Computed values

crystal; symmetry; case; method; remark; result
ordered Sc0.125Al0.875N; Cm; Ni interstitial defect, atomically ordered alloy; HSE06; "a lower state may be missing; this method missed its lab check on levels"; 300 K emission peak width (FWHM) for capture of a VBM hole by the 0 charge state 0.61 eV
4H-SiC; P63mc; Co on Si's site, on the 2b site with 4 C neighbours at a mean 1.89 Å; DD-RSH-CAM; this method missed its lab check on levels; 300 K emission peak width (FWHM) for capture of a VBM hole by the -2 charge state 0.42 eV
C; Fd-3m; N on C's site; DD-RSH-CAM; this method missed its lab check on levels; 300 K emission peak width (FWHM) for capture of a VBM hole by the 0 charge state 0.78 eV
B1 magnesium monoxide; -; B substitutional on O; HSE06; -; 300 K emission peak width (FWHM) for capture of a VBM hole by the -1 charge state 0.71 eV
α-Ga2O3; R-3c; interstitial W; HSE06; "a lower state may be missing; an unsure finite-size correction; this method missed its lab check on levels"; luminescence band width at 300 K for capture of an electron by the defect with charge +6 0.72 eV
B-ditantalum pentoxide; C2/c; W interstitial defect; DD-RSH-CAM; "a lower state may be missing; an unsure finite-size correction; this method missed its lab check on levels"; 300 K emission peak width (FWHM) for capture of a VBM hole by the +5 charge state 0.78 eV
cubic cadmium monosulfide; F-43m; Zr substitutional on Cd; HSE06; -; 300 K emission peak width (FWHM) for capture of a VBM hole by the +1 charge state 0.37 eV
ordered In0.125Al0.875N; Cm; Ni substitutional on In, atomically ordered alloy; DD-RSH-CAM; this method missed its lab check on levels; luminescence band width at 300 K for capture of an electron by the defect with charge 0 0.65 eV
tetragonal magnesium difluoride; -; Cu interstitial defect; DD-RSH-CAM; "a lower state may be missing; this method missed its lab check on levels"; 300 K emission peak width (FWHM) for capture of a VBM hole by the +1 charge state 0.95 eV
wurtzite ZnO; P63mc; Mn on Zn's site; DD-RSH-CAM; this method missed its lab check on levels; luminescence band width at 300 K for capture of an electron by the defect with charge +1 0.80 eV
tetragonal lead(II) titanate; -; Cr interstitial defect; HSE06; "a lower state may be missing; a less sure level; this method missed its lab check on levels"; luminescence band width at 300 K for capture of an electron by the defect with charge +3 0.49 eV
ZrO2; P42/nmc; interstitial Cr; DD-RSH-CAM; "a lower state may be missing; this method missed its lab check on levels"; luminescence band width at 300 K for capture of an electron by the defect with charge +4 0.80 eV
monoclinic HfO2; P21/c; Ru on Hf's site; DD-RSH-CAM; -; luminescence band width at 300 K for capture of an electron by the defect with charge 0 0.67 eV
3R-moly disulfide; R3m; H substitutional on S, 3a site, CN = 3 (Mo), d_avg = 2.40 Å; HSE06; this method missed its lab check on levels; luminescence band width at 300 K for capture of an electron by the defect with charge 0 0.18 eV
wurtzite GaN; P63mc; interstitial Fe; HSE06; "a lower state may be missing; this method missed its lab check on levels"; 300 K emission peak width (FWHM) for capture of a VBM hole by the +1 charge state 0.52 eV
zinc-blende ZnSe; F-43m; interstitial Mo; DD-RSH-CAM; "a lower state may be missing; this method missed its lab check on levels"; 300 K emission peak width (FWHM) for capture of a VBM hole by the +1 charge state 0.30 eV
HfZrO4; P21; W on Zr's site, an ordered alloy; HSE06; -; 300 K emission peak width (FWHM) for capture of a VBM hole by the +1 charge state 0.67 eV
h-boron nitride; P63/mmc; Si substitutional on N; HSE06; not checked against measurements; luminescence band width at 300 K for capture of an electron by the defect with charge 0 0.61 eV
zirconium(IV) silicate (ZrSiO4); I41/amd; Al substitutional on Si; DD-RSH-CAM; "a lower state may be missing; this method missed its lab check on levels"; luminescence band width at 300 K for capture of an electron by the defect with charge 0 0.80 eV
YAl3N4; Cm; W substitutional on Y, atomically ordered alloy; HSE06; -; luminescence band width at 300 K for capture of an electron by the defect with charge +3 0.63 eV
C-type dysprosium sesquioxide; -; Si substitutional on O; HSE06; -; 300 K emission peak width (FWHM) for capture of a VBM hole by the +3 charge state 0.58 eV
rutile tin(IV) oxide; P42/mnm; Sc substitutional on Sn; HSE06; "a lower state may be missing; a charge may not be stable; not checked against measurements"; luminescence band width at 300 K for capture of an electron by the defect with charge 0 0.68 eV
In3AlAs4; P-43m; Cr on Al's site, an ordered alloy; DD-RSH-CAM; this method missed its lab check on levels; luminescence band width at 300 K for capture of an electron by the defect with charge 0 0.24 eV
tetragonal perovskite barium metatitanate; -; Zr substitutional on Ba; DD-RSH-CAM; the perfect host is probably unstable at 0 K; 300 K emission peak width (FWHM) for capture of a VBM hole by the +1 charge state 0.78 eV
ordered Ga0.125Al0.875N; Cm; Hf substitutional on Al, alloy with ordered site occupancy, 4b crystallographic site with 4 adjacent nitrogen atoms, 1.89 Å away on average; DD-RSH-CAM; "a lower state may be missing; this method missed its lab check on levels"; 300 K emission peak width (FWHM) for capture of a VBM hole by the 0 charge state 0.71 eV
α-aluminium trifluoride; -; Fe substitutional on Al; HSE06; this method missed its lab check on levels; 300 K emission peak width (FWHM) for capture of a VBM hole by the -1 charge state 0.85 eV
wurtzite aluminium nitride; P63mc; Ru substitutional on Al; HSE06; -; luminescence band width at 300 K for capture of an electron by the defect with charge +1 0.64 eV
ferroelectric LiTaO3; R3c; interstitial Ru; DD-RSH-CAM; "a lower state may be missing; this method missed its lab check on levels"; 300 K emission peak width (FWHM) for capture of a VBM hole by the +2 charge state 0.73 eV
YAG (yttrium aluminium garnet); -; Ta substitutional on Y; DD-RSH-CAM; -; 300 K emission peak width (FWHM) for capture of a VBM hole by the +1 charge state 0.72 eV
zinc-blende InP; F-43m; Ag on In's site; DD-RSH-CAM; may be too deep; luminescence band width at 300 K for capture of an electron by the defect with charge -1 0.21 eV
wurtzite beryllium monoxide; P63mc; Mo substitutional on Be; DD-RSH-CAM; -; luminescence band width at 300 K for capture of an electron by the defect with charge +2 0.97 eV
rutile germanium(IV) oxide; P42/mnm; In substitutional on Ge; DD-RSH-CAM; this method missed its lab check on levels; luminescence band width at 300 K for capture of an electron by the defect with charge 0 0.78 eV